First-principles data

Cu2GeSeS2 [Imm2], (101) surface, ending in 2 Cu over Ge; r²SCAN; vacuum work function: 4.71 eV
alpha-Al2O3 [R-3c], Si on Al's site; HSE (remark: shallow levels aren't counted); most positive stable charge state: 1 e